hexagonal UReB3 (No. 194) by r2SCAN → formation energy per atom -0.58 eV atom⁻¹
triclinic C20H20Cl2CoN4O10 (No. 2) by r²SCAN+rVV10 → formation energy per atom -0.16 eV atom⁻¹
KMgCoH6 (P312) by r2SCAN → formation energy per atom -0.28 eV atom⁻¹
tetragonal IrPtGa4 (No. 141) by r2SCAN → formation energy per atom -0.53 eV atom⁻¹